DFT results

Formula, System, Functional, Remark, Harmonic wavenumber [cm-1]
"SiO2(101) (α-cristobalite, 4.9 single silanols/nm²)", "band of the O-C stretch of CH2 bonded to C and O (mixed with the rock of CH3 bonded to C; the 2nd highest in wavenumber of 3 such; one mode per cell) at the reacting site after the step O-H* + Hf(OEt)4 → O-Hf(OEt)3* + EtOH, simulation cell of 1.6 nm²", rev-vdW-DF2, such values missed their lab check in r2SCAN+rVV10; the product may have lower forms, 1097